Computed values

Calculations on NbFePt2 [P4/mmm] (on the lattice of NbZnPt2) with MS-B86bl yield a DOS near E_F (about ±0.2 eV) of 0.697 states/eV per atom, an average v_F of 2.743 10⁵ m/s, a spin polarization P close to the Fermi level of -0.96 % and a largest local magnetic moment (spin contribution) of 2.238 Bohr magnetons.